crystal; space group; system; theory; remark; result
(11-20) SnPbTe₂ surface; R3m, no. 160; 8.8 Å slab; HSE; -; conduction band minimum below the vacuum level 3.5 eV
Ba2CdP2; Cmc21; -; r²SCAN; -; mean atomic volume 31 A^3/atom
CuV₄Te₈; F-43m, no. 216; -; GGA-PBEsol; -; bulk modulus B 59 GPa
AlGa₅N₃Sb₃; Cm, no. 8; -; TASK; -; calculated bandgap 0.5 eV
Hf₄O; R-3, no. 148; neutral interstitial N atom, 30-atom cell, O-rich growth conditions; GGA-PBEsol; -; energy of formation -3.9 eV
MoV₃; Immm, no. 71; -; WC; doubtful: it includes the strain energy of another functional's geometry; formation energy from the elements -0.1 eV/atom
Al₂B₄N₅P; R3, no. 146; -; rev-vdW-DF2; -; harmonic average of the effective mass of holes over crystal directions 1.351 m_e
VHf₂Te₆; C2/m, no. 12; 2D slab, 2-layer slab; GGA-PBEsol; -; magnetization M 0.2 μ_B/atom
Zr₃Hf₄C₇; R3m, no. 160; neutral C monovacancy (site 5 of 7), 42 atoms per supercell, pure elements as reference; PET-MAD-S 1.6 (machine-learned potential); -; energy of formation 1.1 eV
VPt2S4Te2; C2/m; sheet, 1 layer; r2SCAN+D3(BJ); -; "average distance from each atom to its closest neighbor 2.454 angstrom; geometric thickness (center to center of the outermost atoms) 3.600 angstrom; lattice parameter a 3.527 angstrom; cell parameter along the b axis 18.66 angstrom"
Tl₃AlAu₄Ti₄; P-43m, no. 215; -; GGA-PBEsol; -; "harmonic average of the effective mass of holes over crystal directions 1.156 m_e; polycrystalline shear modulus in the Voigt-Reuss-Hill approximation 40.50 GPa; VRH Young's modulus 108.9 GPa; maximum zone-centre vibrational frequency of the computational cell 298.2 cm⁻¹; E_mix (ref. TiAuAl and TiAuTl, both F-43m) -8.278 meV per atom; polycrystalline Poisson's ratio ν (Hill average) 0.345"
Mn₂GeI₆; P-31m, no. 162; 2D slab, 2-layer slab; LDA+U; not the ground state; maximum site-projected spin moment 4.541 μB
MgBrAt; C2/m, no. 12; 2D slab, 2-layer slab; HSEsol; -; VBM depth below vacuum 6.4 eV
AlIrO₄; P2₁/c, no. 14; -; r²SCAN; -; DOS near EF (about ±0.4 eV) 0.341 states/eV per atom
Mg12Sc; I4/mmm; Zn substituting for Mg (10-fold site), 2.08% Zn; HSEsol; -; DOS near EF (about ±0.4 eV) 0.391 states/eV per atom
K2CaBr4; C2/m; (100) surface, 18.3 Å film; GAM; doubtful: it includes the strain energy of another functional's geometry; surface energy γ 0.2 J m⁻²
(001) WTa₄C₅ surface; I4/mmm, no. 139; 11.0 Å slab; r²SCAN; -; surface energy γ 1.7 J m⁻²
Li2TlICl2; I-42m; -; GGA-PBEsol; -; "harmonic average of the effective mass of holes over crystal directions 1.103 m_e; maximum zone-centre vibrational frequency of the computational cell 391.8 cm⁻¹; E_mix (ref. Li₂TlI₃ and Li₂TlCl₃, both P-4m2) -2.682 meV per atom"
W₃Se₅S; Cm, no. 8; -; LDA; -; harmonic average of the effective mass of holes over crystal directions 0.831 m_e
ScOI; -; S incorporated on the O sublattice (site 2 of 2) in a sheet, 1 of 8 replaced; SCAN+rVV10; doubtful; conduction band minimum below the vacuum level 3.9 eV
(100) Ni₇TaAs₂ surface; I4/mmm, no. 139; 7.3 Å slab; HSE; -; DOS near EF (about ±0.2 eV) 0.375 states/eV per atom
Na2SrSnCl6; R3; Ca substituting for Na (site 1 of 2), 1 in 8; r²SCAN; -; substitution energy E_sub 0.0 eV
(11-20) NbTa₂VC₄ surface; R-3m, no. 166; 7.7 Å slab; r²SCAN; -; surface energy γ 3.4 J m⁻²
(110) AlFe₂Mo surface; Fm-3m, no. 225; 10.2 Å slab; GGA-PBEsol; not the ground state; "DOS near EF (about ±0.2 eV) 0.744 states/eV per atom; DOS spin polarization near EF -21.53 %; maximum site-projected spin moment 0.725 μB"